Computed values

According to HSE, NbV3O8 in Cm, no. 8 has a heat of formation of -2.68 eV per atom.